DFT results

We ran harmonic transition-state theory on optB88-vdW//rev-vdW-DF2 on the reaction Ru(cymene)(chd)* → Ru(cyclo[C(CH(CH2)(CH3))CHCHC(CH3)CHCH])(chd)* + H* on Ru(10-15) precovered with 5.9 O per nm² (1.69 nm² cell, chd: 1,3-cyclohexadiene, cymene: p-cymene) (remark: the same calculation in rev-vdW-DF2 missed its lab check on clean surfaces' barriers; the layer rearranges into a higher form than its reference, and a lower one may exist; the search may have missed a lower arrangement of the layer; may be too fast, as any rise to the separated fragments isn't counted) and found that its log₁₀ of the reaction probability per gas-surface collision at 300 °C, without blocking by the layer is 0.0.
When the surface reaction N$_{2}$H$_{4}$* → NH$_{2}$NH* + H* over Ir(111) at a Me-amd coverage of 2.5 per nm² (1.61 nm² cell, Me-amd: N,N'-dimethylacetamidinate) is calculated with harmonic transition-state theory on RPBE//rev-vdW-DF2 (remark: any barrier to entering the layer is left out), the log₁₀ of the reaction probability per gas-surface collision at 300 °C, without blocking by the layer is -8.3.
When CH$_{3}$OH* dissociation into CH$_{3}$* and OH* on Cl-precovered Mo(321) (7.2 Cl/nm²) (periodic surface cell of 1.11 square nanometres) is calculated with harmonic transition-state theory on rev-vdW-DF2 (remark: this method missed its lab check on clean surfaces' barriers; any barrier to entering the layer is left out), the log₁₀ of the reaction probability per gas-surface collision at 300 °C, without blocking by the layer is -2.8.